1. free-standing (101) slab of polar orthorhombic (Pca21) Hf0.5Zr0.5O2 with 8 cation layers, polar axis [001], Hf planes alternating with Zr planes, adsorbed F⁻ (positive face) and F on O sites (negative face), each at a coverage of 2 per 37 Å²: HSE06 on r2SCAN+rVV10 geometries (remark: not checked against measurements) energy of the crystal that it was cut from relative to the bulk monoclinic (P21/c) phase 66.5 meV per cation
2. fluorinated monoclinic ZrO2(-111), with 18.0 F per nm², reaction Zr(CH3)* + 3 F* → Zr vacancy + ZrF3(CH3)(g) at a top Zr atom (originally bonded to already come out onto the surface, 6.4 Å from its site, and has 6 F), in a rebuilt form of the surface, 1.33 nm² cell: RPBE//r2SCAN+rVV10 (remark: not checked against measurements; includes a rearrangement of the surface; the surface has many rebuilt forms, and lower ones may exist; the surface is metastable, as it has a lower form) desorption energy of the etch product -1.16 eV
3. ion-pair production in the gas phase (e + PdH2 → PdH⁺ + H⁻ + e): PBE0-D3(BJ)//ωB97X-D3(BJ) (remark: not checked against measurements; a species has a lower, rearranged form) thermochemical threshold energy at 0 K 9.28 eV
4. Al on Ru's site in amorphous Ru46W28N26, mean over sites: PBEsol on r2SCAN geometries (remark: not checked against measurements; a learned potential made the glass; only 2 sites gave a value; sites were chosen for an easy hop of the host's atom) binding energy to a neighbouring Ru vacancy (positive if they attract) 0.28 eV
5. hcp Ru(0001) / 7.1 N atoms per nm² / fcc Rh(111) junction, from bottom to top, strain no more than 0.3%, close-packed rows aligned: LAK + Landauer transport (remark: the same calculation in r2SCAN missed its lab check on sharp joins of pure metals; an idealized interface) specific resistance 0.889 fΩ m², mean electron reflection probability (incident from the lower Ru) 58.7 %, mean electron reflection probability (incident from the upper Rh) 67.8 %, Landauer conductance per area 0.7121 ×10¹⁵ S/m²
6. gaseous TaEtCl3, name: trichloro(ethyl)tantalum: ωB97X-D3(BJ) Ta-C distance (center to ligand) 2.120 Å, shortest Ta-Cl distance (center to ligand) 2.286 Å, longest Ta-Cl distance (center to ligand) 2.291 Å, smallest C-Ta-Cl angle 99 degrees, largest C-Ta-Cl angle 115 degrees, smallest Cl-Ta-Cl angle 108 degrees
7. H atom transfer from adsorbed CH3CH(CH3)NCCH3 to the Si-terminated CoSi2(111) surface, leaving CH3C(CH3)NCCH3*: optB88-vdW//rev-vdW-DF2 (remark: the same calculation in rev-vdW-DF2 missed its lab check) activation barrier from the adsorbed reactant 1.24 eV
8. bilayer of α-In2Se3-type Ga2S3 (fourfold side down) midway between AbBcA BaAcB and AbBcA CbBaC stacking, stacking sequence read from the bottom up, capital letters denote anions: optB86b-vdW (remark: not checked against measurements) electrostatic potential step (vacuum above minus below) -2793.7 mV
9. amorphous mixed oxide of indium, gallium and zinc in the atomic proportions 2:1:1, Zn atom (neighbours O at 1.95, 1.99, 2.03 and 2.46 Å; H at 1.70 Å; nearest metal Zn at 2.92 Å; 1.7 Å from the defect) at an O vacancy holding one H (charge +1; as H on metal; the missing O was bonded to 1 In, 1 Ga and 2 Zn; nearest metals In at 1.9 Å, Zn at 2.0 Å, Zn at 2.1 Å, Ga at 2.2 Å and Ga at 3.6 Å): LAK on r2SCAN geometries (remark: such values missed their lab check; a learned potential made the glass) quadrupole coupling C_Q of ⁶⁷Zn -23.2 MHz, field-gradient asymmetry η 0.75
10. low-density non-crystalline InGaZnO4 (mass density 4.75 g/cm³), O atom (bonded to 1 In, 1 Ga and 2 Zn at 1.85 to 2.20 Å), defect-free, melt-quenched sample 5: r2SCAN meta-GGA (remark: such values missed their lab check; a learned potential made the glass) quadrupole coupling C_Q of ¹⁷O -2.79 MHz, field-gradient asymmetry η 0.39
11. dissociation of adsorbed Rh(cyclo[C(CH2)CHCHCHCH]) into Rh* and cyclo[C(CH2)CHCHCHCH]* on Rh(211): RPBE//rev-vdW-DF2 (remark: this method puts whole depositions too far uphill) reaction energy (each species adsorbed separately) 0.22 eV
12. wurtzite ZnO (P63mc), Er on Zn's site, charge +1, no free-carrier scattering, 1e20 defects/cm³, averaged over directions: r2SCAN + T-matrix and Boltzmann transport (remark: this method missed its lab check on dopants that give free carriers; the defect's scattering is probably a little low) lattice thermal conductivity at 300 K (with only the defect's force-constant change) 33.5 W/(m K)
13. an isolated pair of neutral Cl and Cr atoms, lowest electronic state found, classical scattering by the repulsive part of the potential, Cl striking Cr at rest, by laboratory energy: scalar-relativistic r2SCAN (remark: not checked against measurements) nuclear stopping cross section (at 168 eV) 255 eV Å², nuclear stopping cross section (at 505 eV) 453 eV Å², nuclear stopping cross section (at 1682 eV) 747 eV Å², nuclear stopping cross section (at 5045 eV) 1020 eV Å²
14. free pair of neutral strontium and xenon atoms, most stable electronic state found, E = 0 for the dissociated atoms: scalar-relativistic r2SCAN (remark: not checked against measurements) interaction energy (3.75 Å apart) 0.126 eV, interaction energy (4 Å apart) 0.077 eV, interaction energy (4.4 Å apart) 0.031 eV
15. Si0.5Ge0.5(100)-p(2×2) (clean, asymmetric-dimer model), C atom (bonded to H and 2 C; one of 3 alike) of intact adsorbed pyridine, surface concentration Γ = 0.82 nm⁻²: HSE06 ΔSCF on r2SCAN+rVV10 geometries (remark: not checked against measurements; one random arrangement of the alloy; less sure, as electrons probably drifted into a level that the hole pulls down) core-level C 1s binding-energy shift (relative to C bonded to H and 2 C in gaseous pyridine, 1.39 and 1.39 Å from its heavy neighbours) -0.16 eV
16. an adlayer of SiF on Mo(321), 1.11 nm² cell: r2SCAN+rVV10//rev-vdW-DF2 (remark: at best metastable in rev-vdW-DF2; a forced packing, past saturation) mean formation energy per adsorbate (12.6 per nm², against HF(g), SiH4(g) and H2(g)) -2.37 eV
17. an isolated pair of neutral H and Kr atoms, lowest electronic state found, relative to the separate atoms: scalar-relativistic MP2 (remark: not checked against measurements) interaction energy (2 Å apart) 0.552 eV, interaction energy (2.2 Å apart) 0.310 eV, interaction energy (2.4 Å apart) 0.167 eV, interaction energy (2.6 Å apart) 0.085 eV
18. one Li atom on free-standing monolayer h-BN with a divacancy, where it lands, in a periodic sheet of 70 atoms: r2SCAN+rVV10 highest filled level relative to the vacuum (on the atom's side) -5.58 eV, lowest empty level relative to the vacuum (on the atom's side) -4.12 eV
19. alpha-quartz SiO2 (P3221), P on O's site, net spin 1 μB at charge +2 and 2 μB at charge +1, in a metastable form at charge +1: HSE06 + one-dimensional multiphonon theory (remark: it has rearranged away from the named sites; the carrier changes its orbital on the way; one vibration describes it poorly; other routes probably dominate; such values missed their lab check badly, and real capture can be far faster) direct multiphonon capture cross-section at 300 K (electron capture at charge +2) 7.7e-21 cm², direct multiphonon capture cross-section at 150 K (electron capture at charge +2) 2.6e-21 cm², direct multiphonon capture cross-section at 450 K (electron capture at charge +2) 2.9e-20 cm², direct multiphonon capture coefficient at 300 K (electron capture at charge +2) 1.3e-13 cm³/s, activation energy of the capture cross-section near 300 K (electron capture at charge +2) 0.07 eV
20. gaseous CHCl2I, name: dichloroiodomethane: ωB97M-V//ωB97X-D3(BJ) vertical ionization energy 9.80 eV, adiabatic ionization energy 9.74 eV
21. wurtzite GaN with Si on 6.25% of the cation sites and compensating vacancies on 2.08% of the cation sites, stress-free, one quasi-random Ga44Si3N48 cell, uniform polarization reversal through the layered hexagonal structure: DFT-LDA (remark: not checked against measurements) switching barrier 452.5 meV per formula unit, energy of the reversed state relative to the start, with the dopants left in place 0.0 meV per formula unit, spontaneous polarization (half the charge switched along c) 138.4 μC/cm²
22. amorphous mixed oxide of indium, gallium and zinc in the atomic proportions 1:3:6, O atom (bonded to 4 Zn; 3.35 Å from the defect) at an O vacancy holding one H (charge +1; as H on metal; the missing O was bonded to 1 Ga and 3 Zn; nearest metals Zn at 1.8 Å, Zn at 1.9 Å, Zn at 2.3 Å, Ga at 2.8 Å and Zn at 3.3 Å): r2SCAN meta-GGA (remark: such values missed their lab check; a learned potential made the glass) quadrupole coupling C_Q of ¹⁷O 1.00 MHz, field-gradient asymmetry η 0.17
23. gas-phase dissociative ionization e⁻ + SiMeBr3 → SiBr3⁺ + CH3 + 2 e⁻: PBE0-D3(BJ)//ωB97X-D3(BJ) (remark: not checked against measurements) thermochemical threshold energy at 0 K 11.37 eV
24. an adlayer of NbCp on Si-terminated NbSi2(10-12), 1.53 nm² cell: rev-vdW-DF2 work function (0.7 per nm²) 4.38 eV, mean Bader charge per adsorbate (0.7 per nm²) 0.70 e, work function (1.3 per nm²) 4.10 eV, mean Bader charge per adsorbate (1.3 per nm²) 0.65 e